First-principles data

rhombohedral Cs6MgTl6Sn6 in R-3, #148 by r²SCANh → magnetic moment 0.00 μ_B/atom
monoclinic CoScZrO5 in P21, #4 by r²SCAN+U → density 4.44 g/cm3, energy relative to the most stable decomposition products 134 meV atom⁻¹
monoclinic Cu3O2(BO3) in P21/c, #14 by r²SCAN+U → G 46 GPa, E 115 GPa
triclinic Rb10MoAs14O2S2I2 in P1, #1 by r²SCAN+rVV10 → E_f -0.87 eV per atom
tetragonal RbMnAs in P4/nmm, #129 by r²SCAN+rVV10 → theoretical band-gap energy 1.22 eV
MgNiBO4 in Pnma, double counting: following, bands: pbesol, kelvin: 600 by PBEsol+DMFT at 600 K → share of the density of states projected onto magnetic ions at the poorer edge of that gap 46 %
triclinic Sn4As2Se in P-1, #2 by r²SCAN+rVV10 → E_f -0.14 eV per atom
hexagonal iron germanium telluride (Fe3GeTe2) in P63/mmc, #194, (0001) slab by r²SCAN+rVV10 → E_vac − EF 4.63 eV
tetragonal Mn13O16(PO4)2 in I4122, #98 by DFT-HSE06 → V/N 10.6 Å3/atom
hexagonal ScInSb2 in P63/mmc, #194 by r²SCAN+rVV10 → E_f -0.41 eV per atom
orthorhombic cobaltous bromide (CoBr2) in Ibam, #72 by r²SCAN+U → density 3.67 g/cm3; vs lab value: CoBr2 (hexagonal, P-3m1): density 4.909 g/cm³ (298 K)
tetragonal LiCoRuO4 in P4122, #91 by r²SCAN+U → magnetic moment 0.00 μ_B/atom
TaFe3 in P4/mmm by r²SCAN with spin-orbit coupling in second variation → r2SCAN m_orb at the site with the largest local moment 0.060 μB
NiIr2O5 in Pmn21 by r²SCAN+U → E_f -1.05 eV per atom
orthorhombic barium monoselenide (BaSe) in Cmcm, #63 by r²SCAN+rVV10 → E_f -2.28 eV per atom; vs lab value: BaSe (Fm-3m): formation enthalpy -89 kcal/mol (298.15 K)
trigonal Ag2HfVO5 in P-3, #147 by r²SCAN+U → theoretical band-gap energy 0.00 eV
tetragonal rubidium niobate (RbNbO3) in P4mm, #99 by DFT-r2SCAN → theoretical band-gap energy 2.10 eV
hexagonal FeSb3O6 in P63/mmc, #194 by r²SCAN+U+rVV10 → largest atom-resolved magnetic moment 3.91 μB, saturation magnetisation μ_0M_s 0.00 T, energy change from FM to the most stable non-FM ordering -68 meV per magnetic atom
Sr2CoN in I4/mcm by DFT-PBEsol → bulk elastic modulus 59 GPa
monoclinic CaCl2F8 in C2/c, #15 by DFT-HSE06 → theoretical band-gap energy 5.75 eV
monoclinic La6FeRu in P21/m, #11 by DFT-r2SCAN → bulk elastic modulus 34 GPa
Y3NiBS7 in P63 by DFT-r2SCAN → E_f -1.68 eV per atom
tetragonal GaMo2O6 in P42/mnm, #136 by DFT-r2SCAN → largest atom-resolved magnetic moment 0.18 μB, saturation magnetisation μ_0M_s 0.00 T, magnitude of the spin polarisation P at the Fermi energy 0.00 %, energy change from FM to the most stable non-FM ordering -10 meV per magnetic atom
tetragonal Hg2SnSiAs4 in I-4, #82 by r²SCAN+rVV10 → bulk elastic modulus 64 GPa